PBEsol run on TiMo2, (110) film, about 11 Å thick finished: workfunction = 4.6 eV
PBEsol run on YScTe [P4/nmm], (100) surface, 6.3 Å film finished: workfunction = 3.4 eV